Formula & Space group & Theory & Volumetric mass density [g/cm^3] & Decomposition energy (negative if stable) [meV/atom] & Cohesive energy per atom [eV per atom] & expt. \\
\hline
chalcopyrite CuAlS2 & I-42d & r²SCAN & 3.50 & -80 & 4.32 & density = 3.45 g/cm³ \\